DFT results

Formula & System & Functional & Remark & Al 2p3/2 binding energy (referenced to the vacuum level of the adsorbate-free surface, calibrated to one measured line) [eV] \\
\hline
AlN(10$\bar{1}$0) with 1 ML of NH$_2$ on Al and 1 ML of H on N (1 ML = one per top-layer atom of that element) & Al atom (in C2H7AlN; bonded to N and C, and to 2 N of the surface) of the adsorbed product of the step N-AlEt2* + NH3 → N-AlEt(NH2)* + C2H6 (earlier: AlEt3 monomer binds at N-H and loses Et as C2H6), areal coverage of 1.08 per square nanometer & r2SCAN ΔSCF on r2SCAN+rVV10 geometries & its lab check passed, but had no case like this; its calibration, in a metal, may not carry over; the product may have lower forms & 77.24 \\